Simulation summary

HSE gives an O vacancy holding one H (charge 0; as H on metal; the missing O was bonded to 3 In; nearest metals In at 2.1 Å, In at 2.5 Å, In at 2.5 Å, In at 3.3 Å and In at 3.6 Å) in amorphous In2O3 (remark: not checked against measurements; a learned potential made the glass; it may ionize in a larger cell) a ΔE vs. the mean of the q+1 and q−1 charge states (state q never stable if ΔE > 0) of 0.94 eV.

HSE predicts that an O vacancy holding one H (charge 0; as H on metal; the missing O was bonded to 2 Ga and 1 Zn; nearest metals Ga at 1.6 Å, Ga at 1.8 Å, Zn at 2.2 Å, Ga at 2.9 Å and Ga at 3.1 Å) in amorphous gallium-zinc oxide (5:1 Ga:Zn) (remark: not checked against measurements; a learned potential made the glass; it may ionize in a larger cell) has a ΔE vs. the mean of the q+1 and q−1 charge states (state q never stable if ΔE > 0) of 0.70 eV.

HSE predicts that an O vacancy holding one H (charge 0; as H on metal; the missing O was bonded to 1 In and 2 Ga; nearest metals Ga at 1.8 Å, In at 2.1 Å, Ga at 2.7 Å, Ga at 3.5 Å and Ga at 3.6 Å) in amorphous indium-gallium oxide (1:5 In:Ga) (remark: not checked against measurements; a learned potential made the glass; it may ionize in a larger cell) has a ΔE vs. the mean of the q+1 and q−1 charge states (state q never stable if ΔE > 0) of 0.44 eV.

HSE gives an O vacancy (charge +1; the missing O was bonded to 1 In, 1 Ga and 2 Zn; nearest metals Ga at 1.8 Å, Zn at 2.2 Å, In at 2.5 Å, Zn at 2.6 Å and Zn at 3.2 Å) in amorphous indium gallium zinc oxide with an atomic ratio of In:Ga:Zn = 1:1:4 (remark: not checked against measurements; a learned potential made the glass) a ΔE vs. the mean of the q+1 and q−1 charge states (state q never stable if ΔE > 0) of 0.72 eV.

HSE predicts that an O vacancy (charge +1; the missing O was bonded to 2 In and 1 Ga; nearest metals Ga at 2.0 Å, In at 2.3 Å, In at 2.7 Å, Zn at 3.6 Å and Ga at 3.8 Å) in amorphous In-Ga-Zn oxide (In:Ga:Zn = 10:1:1) (remark: not checked against measurements; a learned potential made the glass) has a ΔE vs. the mean of the q+1 and q−1 charge states (state q never stable if ΔE > 0) of 1.73 eV.

HSE gives an O vacancy holding one H (charge 0; as H on metal; the missing O was bonded to 2 Ga and 1 Zn; nearest metals Zn at 1.6 Å, Ga at 1.8 Å, Zn at 3.0 Å, Ga at 3.0 Å and Zn at 3.4 Å) in amorphous gallium-zinc oxide (1:2 Ga:Zn) (remark: not checked against measurements; a learned potential made the glass) a ΔE vs. the mean of the q+1 and q−1 charge states (state q never stable if ΔE > 0) of 1.09 eV.

HSE gives an O vacancy (charge +1; the missing O was bonded to 3 Ga; nearest metals Ga at 1.5 Å, Ga at 1.8 Å, Ga at 2.3 Å, Ga at 3.2 Å and Ga at 3.3 Å) in amorphous Ga2O3 (remark: not checked against measurements; a learned potential made the glass) a ΔE vs. the mean of the q+1 and q−1 charge states (state q never stable if ΔE > 0) of 1.01 eV.

HSE predicts that an O vacancy (charge +1; the missing O was bonded to 1 In and 3 Zn; nearest metals In at 1.9 Å, Zn at 2.3 Å, Zn at 2.3 Å, Zn at 2.5 Å and Ga at 3.8 Å) in amorphous InGaZnO4 with a low mass density of 5.24 g cm⁻³ (remark: not checked against measurements; a learned potential made the glass) has a ΔE vs. the mean of the q+1 and q−1 charge states (state q never stable if ΔE > 0) of 0.76 eV.

HSE gives an O vacancy (charge +1; the missing O was bonded to 2 Ga and 1 Zn; nearest metals Ga at 1.8 Å, Ga at 1.8 Å, Zn at 2.1 Å, Ga at 2.9 Å and Zn at 3.5 Å) in amorphous In-Ga-Zn oxide (In:Ga:Zn = 1:3:2) (remark: not checked against measurements; a learned potential made the glass) a ΔE vs. the mean of the q+1 and q−1 charge states (state q never stable if ΔE > 0) of 0.89 eV.

HSE gives an O vacancy (charge +1; the missing O was bonded to 1 Ga and 3 Zn; nearest metals Zn at 1.9 Å, Zn at 1.9 Å, Ga at 2.0 Å, Zn at 2.1 Å and Zn at 3.7 Å) in amorphous Ga-Zn oxide (Ga:Zn = 1:1) (remark: not checked against measurements; a learned potential made the glass) a ΔE vs. the mean of the q+1 and q−1 charge states (state q never stable if ΔE > 0) of 0.19 eV.

HSE predicts that an O vacancy (charge +1; the missing O was bonded to 2 In and 1 Ga; nearest metals In at 2.1 Å, Ga at 2.5 Å, In at 2.6 Å, Zn at 3.1 Å and In at 4.0 Å) in amorphous indium gallium zinc oxide with an atomic ratio of In:Ga:Zn = 1:1:2 (remark: not checked against measurements; a learned potential made the glass) has a ΔE vs. the mean of the q+1 and q−1 charge states (state q never stable if ΔE > 0) of 0.79 eV.

HSE gives an O vacancy (charge +1; the missing O was bonded to 2 In and 2 Zn; nearest metals In at 2.0 Å, Zn at 2.3 Å, Zn at 2.5 Å, In at 2.7 Å and Zn at 3.2 Å) in amorphous indium-zinc oxide (1:2 In:Zn) (remark: not checked against measurements; a learned potential made the glass; it may ionize in a larger cell) a ΔE vs. the mean of the q+1 and q−1 charge states (state q never stable if ΔE > 0) of 0.40 eV.

HSE predicts that an O vacancy holding one H (charge 0; as H on metal; the missing O was bonded to 2 In and 2 Ga; nearest metals Ga at 2.0 Å, In at 2.3 Å, Ga at 2.4 Å, In at 2.4 Å and Ga at 3.4 Å) in amorphous indium-gallium oxide (3:1 In:Ga) (remark: not checked against measurements; a learned potential made the glass; it may ionize in a larger cell) has a ΔE vs. the mean of the q+1 and q−1 charge states (state q never stable if ΔE > 0) of 0.64 eV.

HSE gives an O vacancy (charge +1; the missing O was bonded to 4 In; nearest metals In at 2.2 Å, In at 2.3 Å, In at 2.4 Å, In at 2.5 Å and In at 3.2 Å) in amorphous In-Ga-Zn oxide (In:Ga:Zn = 4:2:3) (remark: not checked against measurements; a learned potential made the glass; it may ionize in a larger cell) a ΔE vs. the mean of the q+1 and q−1 charge states (state q never stable if ΔE > 0) of 1.15 eV.

HSE predicts that an O vacancy (charge +1; the missing O was bonded to 3 In; nearest metals In at 2.1 Å, In at 2.2 Å, In at 2.6 Å, In at 3.3 Å and Zn at 3.5 Å) in amorphous indium gallium zinc oxide with an atomic ratio of In:Ga:Zn = 2:1:2 (remark: not checked against measurements; a learned potential made the glass) has a ΔE vs. the mean of the q+1 and q−1 charge states (state q never stable if ΔE > 0) of 0.13 eV.

HSE gives an O vacancy holding one H (charge 0; as H on metal; the missing O was bonded to 1 In, 1 Ga and 1 Zn; nearest metals Zn at 1.9 Å, Ga at 1.9 Å, In at 2.2 Å, Ga at 3.3 Å and Ga at 3.8 Å) in amorphous indium gallium zinc oxide with an atomic ratio of In:Ga:Zn = 3:2:1 (remark: not checked against measurements; a learned potential made the glass) a ΔE vs. the mean of the q+1 and q−1 charge states (state q never stable if ΔE > 0) of 1.25 eV.

HSE predicts that an O vacancy holding one H (charge 0; as H on metal; the missing O was bonded to 3 Ga; nearest metals Ga at 1.6 Å, Ga at 2.1 Å, Ga at 2.1 Å, Zn at 3.4 Å and Ga at 3.5 Å) in amorphous gallium-zinc oxide (2:1 Ga:Zn) (remark: not checked against measurements; a learned potential made the glass) has a ΔE vs. the mean of the q+1 and q−1 charge states (state q never stable if ΔE > 0) of 0.74 eV.

HSE predicts that an O vacancy (charge +1; the missing O was bonded to 2 In and 1 Ga; nearest metals Ga at 1.9 Å, In at 2.7 Å, Ga at 3.0 Å, Ga at 3.2 Å and In at 3.2 Å) in amorphous indium-gallium oxide (1:2 In:Ga) (remark: not checked against measurements; a learned potential made the glass; it may ionize in a larger cell) has a ΔE vs. the mean of the q+1 and q−1 charge states (state q never stable if ΔE > 0) of 0.40 eV.

HSE predicts that an O vacancy (charge +1; the missing O was bonded to 2 Ga and 1 Zn; nearest metals Ga at 1.7 Å, Zn at 2.6 Å, Zn at 3.1 Å, Ga at 3.2 Å and Zn at 3.5 Å) in amorphous indium gallium zinc oxide with an atomic ratio of In:Ga:Zn = 1:3:6 (remark: not checked against measurements; a learned potential made the glass) has a ΔE vs. the mean of the q+1 and q−1 charge states (state q never stable if ΔE > 0) of 0.32 eV.

HSE gives an O vacancy holding one H (charge 0; as H on metal; the missing O was bonded to 1 Ga and 2 Zn; nearest metals Zn at 1.8 Å, Zn at 2.1 Å, Zn at 2.7 Å, Zn at 2.8 Å and Ga at 2.8 Å) in amorphous gallium-zinc oxide (1:5 Ga:Zn) (remark: not checked against measurements; a learned potential made the glass; the structure isn't a minimum in HSE06) a ΔE vs. the mean of the q+1 and q−1 charge states (state q never stable if ΔE > 0) of 1.13 eV.

HSE gives an O vacancy (charge +1; the missing O was bonded to 1 In, 2 Ga and 1 Zn; nearest metals Ga at 1.7 Å, Zn at 2.0 Å, Ga at 2.3 Å, In at 2.4 Å and Ga at 3.5 Å) in amorphous In-Ga-Zn oxide (In:Ga:Zn = 1:4:1) (remark: not checked against measurements; a learned potential made the glass) a ΔE vs. the mean of the q+1 and q−1 charge states (state q never stable if ΔE > 0) of 0.62 eV.

HSE gives an O vacancy (charge +1; the missing O was bonded to 1 In, 1 Ga and 1 Zn; nearest metals Ga at 1.6 Å, In at 2.3 Å, Zn at 2.6 Å, Ga at 3.4 Å and Zn at 3.5 Å) in amorphous indium gallium zinc oxide with an atomic ratio of In:Ga:Zn = 2:1:1 (remark: not checked against measurements; a learned potential made the glass) a ΔE vs. the mean of the q+1 and q−1 charge states (state q never stable if ΔE > 0) of 0.77 eV.

HSE predicts that an O vacancy (charge +1; the missing O was bonded to 2 In and 1 Ga; nearest metals Ga at 1.6 Å, In at 2.0 Å, Zn at 3.2 Å, Zn at 3.3 Å and In at 3.3 Å) in amorphous indium gallium zinc oxide with an atomic ratio of In:Ga:Zn = 5:1:6 (remark: not checked against measurements; a learned potential made the glass) has a ΔE vs. the mean of the q+1 and q−1 charge states (state q never stable if ΔE > 0) of 0.26 eV.

HSE predicts that an O vacancy (charge +1; the missing O was bonded to 1 In and 2 Ga; nearest metals Ga at 1.7 Å, Ga at 1.8 Å, In at 2.5 Å, In at 3.5 Å and In at 3.8 Å) in amorphous indium-gallium oxide (1:1 In:Ga) (remark: not checked against measurements; a learned potential made the glass) has a ΔE vs. the mean of the q+1 and q−1 charge states (state q never stable if ΔE > 0) of 1.82 eV.